Calculated properties

According to ωB97X-D3(BJ), the pre-reaction complex of the gas-phase ligand exchange Ta(CH3)3Cl2 + GeH4 → TaH(CH3)2Cl2 + GeH3CH3 (spin singlet) has a d(Ge–C) for the bond formed by the reaction of 3.97 angstrom and a Mayer bond order of the Ge–C bond formed in the reaction of 0.00.
At the ωB97X-D3(BJ) level, the gas-phase ligand exchange GeH2(CH3)2 + Al(CH3)3 → GeH(CH3)3 + AlH(CH3)2 shows a r(Ge–C) for the bond formed in the first product of 1.95 angstrom, a Mayer bond order of the new Ge-C bond in the first product of 1.05, a q_Hirshfeld(Ge) in product 1 of 0.36 e, a d(Al–H) of the new bond in the second product of 1.59 angstrom, a Mayer bond index for the Al-H bond formed in the second product of 0.94 and a Hirshfeld partial charge q(Al) in the second product of 0.55 e.